Simulation summary

We ran revPBE0 on Hg2MgS3Se2Zn2 (space group C2) (remark: doubtful: it includes the strain energy of another functional's geometry) and found that its energy of mixing from MgZn4S3Se2 and MgHg4S3Se2 in the I-4m2 structure is 4.047 meV/atom.

When Hg7Mg2S6Se4Zn (space group C2) is calculated with HSE06, the energy of mixing from MgZn4S3Se2 and MgHg4S3Se2 in the I-4m2 structure is 0.465 meV/atom.